Computed values

## EuGaTeO6 (P312, No. 149)
DFT-r2SCAN results
N_V (300 K): 2.2e+20 cm⁻³
separation of the two highest valence bands in the VBM spin channel: 0.05 eV
absolute energy difference between the majority- and minority-spin VBMs: 0.33 eV

## MgVTeO6 (P-31c, No. 163)
DFT-r2SCAN results
N_V (300 K): 6.6e+20 cm⁻³
separation of the two highest valence bands in the VBM spin channel: 0.00 eV
absolute energy difference between the majority- and minority-spin VBMs: 1.51 eV

## K2BaMnV2O8 (P-3m1, No. 164)
r2SCAN+U results
N_V (300 K): 1.8e+21 cm⁻³
separation of the two highest valence bands in the VBM spin channel: 0.00 eV
absolute energy difference between the majority- and minority-spin VBMs: 1.07 eV

## Sr5Cr3O12F (P63, No. 173)
r2SCAN+U results
N_V (300 K): 8.9e+20 cm⁻³
separation of the two highest valence bands in the VBM spin channel: 0.00 eV
absolute energy difference between the majority- and minority-spin VBMs: 2.38 eV